Calculated properties

r²SCAN gives Mg2MnGa3 (112) (#63) a work function of 3.78 eV.

HSE gives BaCa2P2 (P-3m1) a calculated least direct gap of 2.26 eV.

r²SCAN gives 3C-carborundum (#216) a density of 3.22 g/cm³ and a cohesive energy of 6.44 eV/atom. Experimentally, it has a density of 3.17 g/cm³ (β, whiskers) and a cohesive energy of 6.34 eV per atom (β (cubic)).

r²SCAN predicts that Sr6ZrO8 (Fm-3m) has a magnetic moment of 0.00 μB/atom.

PBEsol+DMFT at 600 K with a fixed double counting, paramagnetic predicts that TiCoRuAl (#216) has a paramagnet's gap by DMFT of 0.0 eV, an instantaneous local moment by DMFT of 1.544 μB and a lasting local moment by DMFT of 0.03 μB.

r²SCAN gives La3CoCu (100) (#2) (without spin polarization) a surface energy of 0.75 J/m2.

r²SCAN+U predicts that YCu3Cr4O12 (Im-3) has a magnetic moment of 0.30 μB/atom.

r²SCAN predicts that AlPSe2S2 (#16) has a magnetic moment of 0.00 μB/atom.